First-principles data

crystal & case & functional & remark & IR band intensity per simulation cell (electric field along the surface normal) [km/mol] \\
\hline
(101)-oriented alpha-cristobalite SiO2 with 4.9 Q3 Si-OH surface sites per nm² & band of the Hf-H stretch of HfH bonded to two Cl and two O (one mode per cell) at the reacting site after the step O-HfCl3* + H2 → O-HfHCl2* + HCl (earlier: HfCl4 binds at O-H and loses Cl as HCl), 1.6 nm² per periodic cell & rev-vdW-DF2 & not checked against measurements; the product may have lower forms & 1.2 \\